First-principles data

According to r²SCAN, GaCuSiO4 in I212121 has a lattice parameter a of 6.725 Å, a cell parameter along the b axis of 6.767 Å and a cell parameter along the c axis of 6.913 Å.